First-principles data

## Ti2Nb, (001) thin film, about 13 Å thick, with Ta for the outermost Ti
HSE06 results
electronic DOS in a window of about ±0.2 eV centered on the Fermi energy: 0.963 states/eV per atom

## CaMg5Ag2 [No. 71], (1 0 0) face, 5.4 Å film
r²SCAN results
remark: doubtful
electronic DOS in a window of about ±0.2 eV centered on the Fermi energy: 0.443 states/eV per atom